Simulation summary

Calculations on Cu3PSe3S in Cm with DFT-HSE06 yield a formation energy of -0.29 eV per atom.
Calculations on the (211) surface of Ta in Im-3m with DFT-r2SCAN yield a surface energy of 2.94 J/m². Measurements on Ta (bcc, Im-3m) find a mean surface energy of 2.9 J/m² (best value, extrapolated to 0 K).
With DFT-r2SCAN, we obtain for Cu2ZnSiTeSe3 in Cm a density of 5.42 g/cm³, an energy above competing phases of 26 meV/atom and a cohesive energy of 3.38 eV/atom.
With DFT-r2SCAN, we obtain for the (010) surface plane of Li2Ta3N5 in C2/m a surface energy of 1.22 J/m².
With DFT-r2SCAN, we obtain for the (110) surface plane of AuAl in Pnma a work function of 4.44 eV.
With derived from the RPA on formation and cohesion (on r²SCAN's orbitals), we obtain for kotulskite (PdTe) in P63/mmc a formation energy of a compound per Te atom by the RPA of -0.68 eV.
Calculations on MgTi5Ga3 in P63/mcm with DFT-r2SCAN yield a formation energy of -0.41 eV per atom.
With DFT-r2SCAN, we obtain for Li2HgSnTe4 in I-42m a net magnetic moment of 0.00 μB per atom.
With DFT-HSE06, we obtain for Ba4Y2Fe2O11 in Pmc21 a calculated band gap of 2.16 eV.
Calculations on paramelaconite (Cu4O3) with r²SCAN+U+rVV10 yield a formation energy of -0.70 eV per atom.
Calculations on CaIn in Pm-3m with the RPA on formation and cohesion (on r²SCAN's orbitals) yield a cohesive energy by the RPA of 2.45 eV per atom.
With DFT-r2SCAN, we obtain for the (116) surface plane of Mn5Ga2Al in I4/mmm a surface energy of 1.53 J/m².
With diffusion Monte Carlo on cohesion (with LDA's fixed nodes, against r²SCAN+rVV10), we obtain for forsterite (Mg2SiO4) a correction by diffusion Monte Carlo to the cohesive energy of -0.14 eV per atom.
With DFT-r2SCAN, we obtain for ZrTi2N3 in Immm a formation energy of -1.89 eV per atom.
With DFT-r2SCAN, we obtain for Gd4Te7 in P-42m a volume of 31.0 Å³ per atom.
With DFT-r2SCAN, we obtain for the (021) surface plane of o-Fe3B a surface energy of 2.74 J/m².
Calculations on SrIBr2 in C2/m with diffusion Monte Carlo on cohesion (with LDA's fixed nodes) yield a cohesive energy by diffusion Monte Carlo of 3.29 eV per atom.
With HSE06 fit to orders, we obtain for double perovskite NaLa2RuO6 (transition: Néel) a Curie-Weiss temperature by the fit to orders in HSE06 of -23 K.
With DFT-r2SCAN, we obtain for the (001) surface plane of Mn8Ge in Fmmm a surface energy of 1.36 J/m².
Calculations on ScTiAs in P4/nmm with DFT-r2SCAN (remark: the magnetic order is undecided) yield a net magnetic moment of 0.00 μB per atom.
With DFT-r2SCAN, we obtain for the (116) surface plane of ordered BeSn0.5Ge0.5P2 in I-4 a surface energy of 1.13 J/m².
Calculations on ZrCrMn in Pm with DFT-r2SCAN yield a formation energy of -0.03 eV per atom.
With DFT-r2SCAN, we obtain for the (110) surface plane of K2ZnSiTe4 in I-42m (remark: may be polar) a surface energy of 0.70 J/m².
Calculations on Al9Si2O16(BO3) in Cm with DFT-r2SCAN yield a volume of 10.6 Å³ per atom.